First-principles data

Task: estimate the r2SCAN result for C14 Laves phase TiFe2 (remark: doubtful: the average over energy may be far from the value at the Fermi level itself, and can even change the other way).
Answer: electronic density of states near the Fermi level (within about 0.4 eV) 0.612 states/eV per atom